First-principles data

| Crystal | Method | Remark | Rh-C distance in the transition state (breaking bond) [Å] | Magnitude of the transition state's imaginary frequency (rigid slab) [cm-1] | Net Bader charge on the adsorbate in the transition state [e] | Zero-point correction to the forward barrier [eV] |
|---|---|---|---|---|---|---|
| the reaction Rh(CH2CHCH2)(CO)2* → Rh(CO)2* + CH2CHCH2* on Rh(111) | rev-vdW-DF2 | DFT didn't follow the whole path | 2.20 | 66 | -0.40 | -0.10 |